Calculated properties

Co2Pt (C2/m), spins up-down-up-down | DFT (LDA) | maximum site-projected spin moment: 1.137 μ_B | energy referenced to the solution from a parallel initial spin alignment: 270.5 meV per Co atom